m-HfO2, S-for-O substitution neighboring a W-for-Hf substitution, charge -1, spin 3/2, on the O site with 3 Hf at a mean 2.08 Å, about C1 symmetry, nucleus: Hf with 7 O at 1.99 to 2.28 Å, 3.84 Å from the atom with the most spin; PBEsol on HSE06 geometries; spin-up minus spin-down electron count in the atom's Voronoi cell 0.043 electrons
zinc-blende SiC, Mn-for-Si substitution, 3C polytype, charge 0, spin 3/2, about Cs symmetry, nucleus: Si with 4 C at 1.88 to 1.89 Å, 3.09 Å from the atom with the most spin, mean of 2 alike, the higher in isotropic coupling's size of 2 such; PBEsol on HSE06 geometries; spin-up minus spin-down electron count in the atom's Voronoi cell 0.018 electrons